Calculated properties

crystal & space group & system & theory & remark & result \\
\hline
CoLu3C4 (1 1 4) & Immm & - & r2SCAN meta-GGA & - & surface energy γ 1.72 J m⁻² \\
zinc-blende magnesium selenide & - & - & r²SCAN+rVV10 & - & V/N 26.0 A^3/atom \\
Sn2InTe3 & P-3m1 & - & r2SCAN meta-GGA & - & mass density 6.46 g/cm³; energy relative to the most stable decomposition products 44 meV/atom; cohesive energy 2.91 eV atom⁻¹; density of states at the Fermi energy 0.36 per eV per atom \\
Cu4Ce3Si4 & Immm & - & r2SCAN meta-GGA & - & mass density 6.41 g/cm³; energy relative to the most stable decomposition products -3 meV/atom; cohesive energy 4.82 eV atom⁻¹; density of states at the Fermi energy 0.83 per eV per atom \\
PaSr2F11 & Ibam & - & HSE06 hybrid DFT & - & computed band gap 3.85 eV \\
Ga4GeSb2Se & I-42m & - & r²SCAN+rVV10 & - & V/N 26.0 A^3/atom \\
CrAlSr2AsO3 & P4/nmm & - & r2SCAN meta-GGA & - & magnetization M 0.00 μB/atom \\
cubic pyrochlore scandium pyrogermanate & - & - & HSEsol & - & magnetization M 0.00 μB/atom \\
Sc7TiB16 & P6/mmm & dilute Ti solute & r2SCAN meta-GGA & - & dissolution energy of the dopant -3.03 eV; dopant solution energy at the solubility limit 0.27 eV; impurity relaxation volume Ω_rel -4.8 Å3 \\
Al5Mn (11-26) & R-3c & - & r2SCAN meta-GGA & - & surface energy γ 1.12 J m⁻² \\
Mn3Ni2O8 & C2/m & - & DFT (PBEsol) & - & mass density 5.55 g/cm³; energy relative to the most stable decomposition products 43 meV/atom \\
HfBa2Li2S5 (1 0 -1) & C2/m & - & r2SCAN meta-GGA & may be polar & surface energy γ 0.84 J m⁻² \\